Simulation summary

orthorhombic ZnGeN2, (100) surface, film 11.0 angstroms in thickness; PBE; nearest-neighbor distance averaged over all atoms 1.877 Å; slab thickness d between the centres of the outermost atoms 9.484 Å; shortest nearest-neighbor distance 1.783 Å
tetragonal Co2 Cu1 (I4/mmm, No. 139), (110) surface, film 5.4 angstroms in thickness; PBE; nearest-neighbor distance averaged over all atoms 2.424 Å; slab thickness d between the centres of the outermost atoms 3.634 Å; shortest nearest-neighbor distance 2.358 Å